First-principles data

r2SCAN+U+rVV10 predicts that monoclinic Co5FeO12 [#12] has an average Bader charge of Co of 1.65 e, an average Bader charge of Fe of 1.99 e and an average Bader charge of O of -0.85 e.
r²SCAN predicts that orthorhombic B2Ir2NpRh [#65] has a plasma frequency of 3.93 eV, a √⟨v_F²⟩ of 4.46 ×10⁵ m/s, a product of electrical resistivity ρ and carrier mean free path λ of 15.3 ×10⁻¹⁶ Ω m², a min. plasma freq. of 2.70 eV, a plasma frequency along the direction where it is highest of 5.28 eV and an electrical resistivity times electron mean free path (ρ·λ) for transport along the best axis of 8.67 ×10⁻¹⁶ Ω m².
r²SCAN gives rhombohedral Cu3F12PdRb2 [#166] a cell volume per atom of 15 Å³/atom.
r²SCAN gives hexagonal AsGe3LaRh6 [#187] an avg. Im ε_inter for λ from 800 to 2500 nm of 28.